DFT results

Crystal, Case, Theory, Remark, Result
amorphous MoO₃ with 4.1 OH per nm² (a model of molybdenum's native oxide) on which MoO₂Br₂ has reacted with a surface O-H* to give O-MoO₂Br* and HBr, "reaction MoO2Br* + H2 → MoHO2* + HBr, cell footprint 1.46 nm², gas pressure set to 10 Pa", transition-state theory on optB88-vdW//r2SCAN+rVV10, not checked against measurements; one patch of a glass that a learned potential made; the precursor's own reaction is doubtful, "k_B T² d ln k/dT for the reaction from the adsorbed state at 250 °C 1.30 eV; common logarithm of the forward reaction rate coefficient (per second, from the adsorbed state) at 250 °C -3.0; log10 of the rate constant of the reverse reaction in s⁻¹ at 250 °C 10.1; Arrhenius-form activation energy for release of the gaseous product from the surface at 250 °C 0.29 eV; log10 of the desorption rate constant of the gaseous product in s⁻¹ at 250 °C 11.9; log10 of the probability of reaction per gas-surface collision at 250 °C -15.1"
clean TiN(100) surface, "reaction MoO2Cl2 → MoO2Cl2* (between the inhibitors) at a full inhibitor layer of isopropanol (bound by iPrOH → C3H7O* + ½ H2; 5.0 per nm²), less one molecule per cell,, cell footprint 1.78 nm², gas pressure set to 10 Pa", transition-state theory on optB88-vdW//r2SCAN+rVV10, "not checked against measurements; a lower path may exist; from a constrained structure, not a true saddle; the top may be a constrained point on the way into the layer; with estimated vibrations", "k_B T² d ln k/dT for the reaction from the adsorbed state at 400 °C 0.73 eV; common logarithm of the forward reaction rate coefficient (per second, from the adsorbed state) at 400 °C 9.4; log10 of the rate constant of the reverse reaction in s⁻¹ at 400 °C -5.5; log10 of the probability of reaction per gas-surface collision at 400 °C 0.0"
amorphous HfO₂ surface bearing 6.7 OH groups per nm², "reaction O-H* + MoCl5 → O-MoCl4* + HCl at a full inhibitor layer of acetylacetone (enol) (bound by Hacac + OH* → C5H7O2* + H2O; 3.3 per nm²), cell footprint 1.19 nm², gas pressure set to 10 Pa", transition-state theory on HSE06-D3(BJ)//r2SCAN+rVV10, "not checked against measurements; a product has no bond to the surface, and might desorb; a surface atom is drawn up, over an unknown barrier; an electron may have moved between the precursor and the surface; from a constrained structure, not a true saddle; its electronic state is in doubt; one patch of a glass that a learned potential made; the adsorbed precursor is ionized, so this holds only at about one per cell; with estimated vibrations", "log10 of net reaction events per site per second at 250 °C, disregarding competing reactions -1.6; log10 of net reaction events per site per second at 400 °C, disregarding competing reactions -1.7; log10 of net reaction events per site per second at 550 °C, disregarding competing reactions -1.7"
amorphous SiO₂ surface bearing 4.1 OH groups per nm², "reaction O-[C3H9Si]* + GaMe3 → O-GaMe2* + [C3H9Si]Me (GaMe3 = trimethylgallium) at a full inhibitor layer of (dimethylamino)trimethylsilane (bound by SiMe3(NMe2) + H* → SiC3H9* + C2H7N; 2.8 per nm²), 1.45 nm² supercell", r2SCAN+rVV10, not checked against measurements; one patch of a glass that a learned potential made; the slab has a lower form, "transition-state energy referenced to the reactants at infinite separation 1.57 eV; activation barrier relative to the adsorbed state 2.09 eV; reaction energy before product desorption, relative to the separated reactants -0.14 eV; reaction energy including product desorption, relative to the separated reactants 0.26 eV"
bare (110) face of tungsten, "reaction Hf(NMe2)4 → C8H23HfN4* + H* (by C-H scission; Hf(NMe2)4 = tetrakis(dimethylamido)hafnium) at a full inhibitor layer of octylphosphonic acid (bound by OctPO3H2 → PC8H18O3* + ½ H2; 5.4 per nm²), cell footprint 1.48 nm², gas pressure set to 10 Pa", transition-state theory on rev-vdW-DF2//r2SCAN+rVV10, "not checked against measurements; a surface atom is drawn up, over an unknown barrier; from a constrained structure, not a true saddle; its electronic state is in doubt; with estimated vibrations", "common logarithm of the forward reaction rate coefficient (per second, from the adsorbed state) at 250 °C -120.3"
amorphous Al₂O₃ surface bearing 7.2 OH groups per nm², "reaction MoCl5 → MoCl4* + Cl* at a full inhibitor layer of octylphosphonic acid (bound by OctPO3H2 → OctPO3H2*; 4.5 per nm²), less one molecule per cell,, 1.11 nm² supercell", optB88-vdW//r2SCAN+rVV10, not checked against measurements; an unconfirmed saddle; one patch of a glass that a learned potential made; the reference layer relaxed to a lower form; the slab has a lower form, "transition-state energy referenced to the reactants at infinite separation 0.68 eV; activation barrier relative to the adsorbed state 1.95 eV; shift of the transition-state energy by the inhibitor, inhibited less uninhibited surface, each at its best site 2.26 eV"
bare (110) face of molybdenum, "reaction [C7H15F3NSi]* + MoCl5 → Cl* + [C7H15F3NSi]MoCl4* at a full inhibitor layer of (dimethylamino)dimethyl(3,3,3-trifluoropropyl)silane (bound by SiMe2(C2H4CF3)(NMe2) → SiC7H15NF3* + ½ H2; 2.0 per nm²), 1.54 nm² supercell", r2SCAN+rVV10, not checked against measurements, "reaction energy before product desorption, relative to the separated reactants -4.85 eV"
bare (0001) face of cobalt, "reaction CoCp2 → C10H9Co* + H* (by C-H scission; CoCp2 = bis(cyclopentadienyl)cobalt) at a full inhibitor layer of butanethiol (bound by BuSH → C4H9S* + ½ H2; 6.1 per nm²), less one molecule per cell,, 1.47 nm² supercell", rev-vdW-DF2//r2SCAN+rVV10, not checked against measurements; a higher saddle may lie on the way; an unconfirmed saddle, "transition-state energy referenced to the reactants at infinite separation 0.88 eV; shift of the transition-state energy by the inhibitor, inhibited less uninhibited surface, each at its best site 1.93 eV"
"Cu2O(100) with 5.6 bridging OH per nm² (a model of copper's native oxide), carrying the product of O-H* + WF6 → O-WF5* + HF", "H2 adsorbed, 1.43 nm² cell, gas at 10 Pa", transition-state theory on HSE06-D3(BJ)//r2SCAN+rVV10, not checked against measurements, "log10(equilibrium coverage) of the molecularly adsorbed species at 250 °C, as a fraction of sites and with reactions neglected -7.5"
bare (0001) face of ruthenium, "reaction NiCp2 → C10H9Ni* + H* (by C-H scission; NiCp2 = bis(cyclopentadienyl)nickel) at a full inhibitor layer of (dimethylamino)trimethylsilane (bound by SiMe3(NMe2) → SiC5H14N* + ½ H2; 1.9 per nm²), 1.57 nm² supercell", optB88-vdW//r2SCAN+rVV10, "not checked against measurements; the inhibitors move aside, over an unknown barrier", "reaction energy before product desorption, relative to the separated reactants -0.99 eV"
bare Cu(111), "reaction [C2H3O2]* + CoCp(CO)2 → [C2H3O2]Co(C5H5)(CO)* + CO (CoCp(CO)2 = dicarbonyl(cyclopentadienyl)cobalt) at a full inhibitor layer of acetic acid (bound by AcOH → C2H3O2* + ½ H2; 6.7 per nm²), less one molecule per cell,, 1.48 nm² cell", r2SCAN+rVV10, not checked against measurements, "reaction energy before product desorption, relative to the separated reactants 1.11 eV; reaction energy including product desorption, relative to the separated reactants 1.14 eV"
Cl-terminated Si₀.₅Ge₀.₅(100)-(2×1) (one Cl per dimer atom), "Si3H8 adsorbed, cell footprint 1.22 nm², gas pressure set to 10 Pa", transition-state theory on optB88-vdW//r2SCAN+rVV10, not checked against measurements; one random arrangement of the alloy, "log10(equilibrium coverage) of the molecularly adsorbed species at 250 °C, as a fraction of sites and with reactions neglected -8.4"
"β-Si3N4(0001) with 6.0 OH and 6.0 NH per nm², carrying the product of O-H* + Ru(acac)2(CO)2 → O-Ru(acac)(CO)2* + Hacac", "H2 adsorbed, 1.50 nm² supercell", transition-state theory on rev-vdW-DF2//r2SCAN+rVV10, not checked against measurements; the precursor's own reaction is doubtful; the slab has a lower form, base-10 logarithm of the rate constant for desorption of the intact molecule in s⁻¹ at 150 °C 12.9
amorphous InGaZnO4 with 6.9 OH per nm², "RuO4 adsorbed, 1.16 nm² cell", r2SCAN+rVV10, one patch of a glass that a learned potential made; the slab has a lower form, "change in the cell's dipole moment on adsorption (positive if its positive end points outward) -0.02 e Å; ΔZPE for adsorption 0.05 eV; entropy change upon adsorption within the harmonic approximation, T = 250 °C, p = 1 bar -170 J/(mol K)"
"amorphous Ta2O5 with 4.7 OH per nm², carrying the product of O-H* + Ru(acac)3 → O-Ru(acac)2* + Hacac", "reaction Ru(acac)2* + H2 → RuH(acac)* + Hacac, cell footprint 1.27 nm², gas pressure set to 10 Pa", transition-state theory on optB88-vdW//r2SCAN+rVV10, "not checked against measurements; a higher saddle may lie on the way; an unconfirmed saddle; from a constrained structure, not a true saddle; one patch of a glass that a learned potential made; the slab has a lower form", "k_B T² d ln k/dT for the reaction from the adsorbed state at 250 °C 1.40 eV; common logarithm of the forward reaction rate coefficient (per second, from the adsorbed state) at 250 °C -0.8; log10 of the rate constant of the reverse reaction in s⁻¹ at 250 °C 12.3"
bare Ir(111), "reaction [C4H9S]* + MoO2Cl2 → Cl* + [C4H9S]MoO2Cl at a full inhibitor layer of butanethiol (bound by BuSH → C4H9S* + ½ H2; 5.7 per nm²), less one molecule per cell,, 1.59 nm² cell", optB88-vdW//r2SCAN+rVV10, "not checked against measurements; from a constrained structure, not a true saddle; the products lie above the transition state; the top may be a constrained point on the way into the layer", transition-state energy referenced to the reactants at infinite separation -0.65 eV
"Ge(100)-(2×1), with one H on each dimer atom", "reaction Ge-H* + RuO4 → Ge-(RuO4·H)*, 1.28 nm² cell", HSE06-D3(BJ)//r2SCAN+rVV10, r2SCAN+rVV10 missed its lab check on barriers; a lower path may exist; an electron probably moves on adsorption; its electronic state is in doubt; the path was followed in a higher electronic state, activation barrier relative to the adsorbed state 0.09 eV